Calculated properties

With DFT-LDA, we obtain for neutral V<sub>S</sub> (next to 1 As and 2 In) in a sheet of InAsS<sub>3</sub> (simulation box of 20 atoms) (remark: doubtful) a valence band maximum below the vacuum level of 5.55 eV. With r²SCAN, we obtain for B substituting for Se (site 1 of 2) in Sc8As3PSe4 in R-3m (1 in 8) a substitutional energy of 3.28 eV.